1. amorphous InGaZnO4, O atom (bonded to 4 Zn; 3.79 Å from the defect) at an O vacancy holding one H (charge +1; as H on metal; the missing O was bonded to 2 In and 2 Zn; nearest metals In at 2.0 Å, Zn at 2.2 Å, Zn at 2.2 Å, In at 2.6 Å and Zn at 3.2 Å): HSE06 on r2SCAN geometries (remark: such values missed their lab check; a learned potential made the glass) quadrupole coupling C_Q of ¹⁷O 3.44 MHz